Computed values

[r2SCAN+rVV10] CuCl2 [Pnma]: net magnetic moment μ = 0.00 μ_B/atom
[r2SCAN+U] titanium oxide Ti3O4 [Cmc21]: net magnetic moment μ = 0.00 μ_B/atom